Computed values

RPBE//rev-vdW-DF2 predicts that the dissociation step *SiH2(CH3)2 → *SiH2CH3 + *CH3 on the (0001) facet of Ru (remark: it probably has a faster way to split; only an estimate, as no saddle converged; a reactant or product has no intact minimum) has an energy of the transition state relative to the gas-phase reactant of -0.93 eV.

rev-vdW-DF2 gives breaking of the H–I bond of surface-bound HI, giving H* and I*, on Rh(111) predosed to 6.0 I per nm² (surface cell area 1.01 nm²) (remark: this method missed its lab check on clean surfaces' barriers; any barrier to entering the layer is left out; the saddle is mainly another motion than the bond's breaking) an energy of the transition state relative to the gas-phase reactant of -0.39 eV.